{"compound": "Ti4GaPb", "space_group": "P-6m2, #187", "method": "DFT (PBEsol)", "elastic stiffness constant C33 [GPa]": 238.0, "elastic stiffness constant C44 [GPa]": 55.86, "Poisson's ratio ν_H in the Hill approximation": 0.292, "polycrystalline P-wave velocity [km/s]": 5.166, "speed of sound (shear waves, polycrystal) [km/s]": 2.801, "θ_D from the mean sound velocity [K]": 361.1}
{"compound": "Ca2Rh3In", "space_group": "R-3m, #166", "method": "DFT (PBEsol)", "elastic stiffness constant C33 [GPa]": 202.2, "elastic stiffness constant C44 [GPa]": 41.51, "Poisson's ratio ν_H in the Hill approximation": 0.321, "polycrystalline P-wave velocity [km/s]": 4.858, "speed of sound (shear waves, polycrystal) [km/s]": 2.495, "θ_D from the mean sound velocity [K]": 313.4}